Computed values

1. V4Re2Si4O25 (space group P-1, no. 2): r²SCAN+rVV10 exfoliation energy per unit area 19.8 meV/Å²
2. Mn23O42(AsO4)2 (space group R-3): r²SCAN+U+rVV10 exfoliation energy per unit area 9.0 meV/Å²
3. ScGaS3 (space group Cmc21, no. 36): r²SCAN+rVV10 exfoliation energy per unit area 16.5 meV/Å²
4. VS2 (space group R-3m, no. 166): r²SCAN+rVV10 exfoliation energy per unit area 14.7 meV/Å²